Simulation summary

[SCAN] Ti3InN (space group Pmmm, #47): volume = 14.9 Å³/atom
[DFT-HSE06] Tl2PbI3Cl (space group Cm, #8): energy of formation = -0.88 eV/atom